Calculated properties

NaHg2 [P6/mmm] by r2SCAN meta-GGA => lowest plasma energy ħω_p over all polarisations 5.89 eV, flat-surface solar absorptance 32 %, plasmonic figure of merit −ε′/ε″ at 800 nm 0.00, optical reflectance for 800 nm light 65 %, light transmittance τv of a layer of thickness 10 nm under daylight illumination 29 %, polarization contrast in reflectance at 800 nm 46 points
potassium copper antimonide K2CuSb [Cmcm] by r2SCAN meta-GGA => net magnetization 0.00 Bohr magnetons per atom
PtSiS [Pca21] by HSE06 hybrid DFT => ΔHf -0.85 eV per atom
Os6B7H [P63/mmc] by r2SCAN meta-GGA => net magnetization 0.00 Bohr magnetons per atom